Computed values

Hf6Co4Cu5Au (Amm2), -0.8% uniaxial strain along [001] by DFT-r2SCAN -> density of states within about 0.4 eV of the Fermi energy 0.686 states/eV per atom, E_strain 0.524 meV/atom, uniaxial tensile stress (negative in compression) -1.143 GPa
CrRh2Ni9 (P4/mmm) by DFT (LDA) -> density of states within about 0.4 eV of the Fermi energy 1.668 states/eV per atom, spin polarisation near the Fermi level 6.98 %, largest on-site spin moment 1.108 Bohr magnetons
Ru8GaGe2 (Immm) by DFT-r2SCAN -> density of states within about 0.4 eV of the Fermi energy 0.929 states/eV per atom, VRH shear modulus G 71.59 GPa, Hill Young's modulus EH 196.5 GPa, ν_VRH 0.373, longitudinal sound speed in the polycrystalline material 5.647 km/s, aggregate shear-wave velocity VS 2.545 km/s
MnCuSi (Cm) by DFT-HSE06 -> density of states within about 0.4 eV of the Fermi energy 0.300 states/eV per atom, spin polarisation near the Fermi level -14.73 %, largest on-site spin moment 3.377 Bohr magnetons
IrIn2 (Fddd), -2.25% [100] uniaxial strain, lateral dimensions fixed by DFT-r2SCAN -> density of states within about 0.4 eV of the Fermi energy 0.480 states/eV per atom, E_strain 6.366 meV/atom, uniaxial tensile stress (negative in compression) -4.628 GPa
Ag3CrF7 (Cm), in the Ag3TiF7 lattice by DFT-r2SCAN -> density of states within about 0.4 eV of the Fermi energy 0.436 states/eV per atom, spin polarisation near the Fermi level 65.38 %, largest on-site spin moment 2.317 Bohr magnetons
CaZn7O12 (Im-3) by WC -> density of states within about 0.4 eV of the Fermi energy 0.797 states/eV per atom
CeY3Rh4P4 (C2), (001) in-plane biaxial strain of +2% by vdW-DF2 (remark: doubtful: the average over energy may be far from the value at the Fermi level itself, and can even change the other way) -> density of states within about 0.4 eV of the Fermi energy 1.061 states/eV per atom